{"formula": "hydrolysis of the Si-Si bond in SiH(SiH₃)₂-SiH₃ (a cluster model of silicon) in aqueous solution", "case": "in neat water with 4 additional explicit waters, direct route without adduct formation", "xc": "ωB97M-V/SMD//B3LYP-D4", "remark": "this method missed its lab check", "in vacuo electronic energy contribution to the free energy of activation at 25 °C [kJ mol⁻¹]": 155.5, "continuum solvation correction ΔΔG_solv to the free-energy barrier at 25 °C [kJ mol⁻¹]": -60.6, "contribution of the zero-point energy change to the free energy of activation at 25 °C [kJ mol⁻¹]": 3.0, "thermal enthalpy part of the Gibbs energy barrier at 25 °C [kJ mol⁻¹]": -1.6, "entropic contribution (−TΔS‡) to the Gibbs free energy of activation at 25 °C [kJ mol⁻¹]": 50.6}